Simulation summary

We ran PBE on the (010) face of ordered In₀.₅Ga₀.₅P₀.₅As₀.₅ [#8] (film thickness 6.2 Å) and found that its electron affinity (EA) is 4.3 eV.
When the (110) face of zincblende Si₀.₅Ge₀.₅ (9.8 Å film with H-terminated surfaces) is calculated with HSE06@PBE, the electron affinity (EA) is 3.1 eV.
When TaWMo [Fmm2] is calculated with PBE, the mean density of states in a window of roughly ±0.2 eV centred on E_F is 0.490 states/eV per atom and the mean carrier speed at the Fermi energy is 7.353 10⁵ m/s.
When a slab model of the (001) surface of NbWSi₄ (about 12 Å thick, with germanium in place of the outermost silicon) is calculated with WC, the mean density of states in a window of roughly ±0.2 eV centred on E_F is 0.477 states/eV per atom.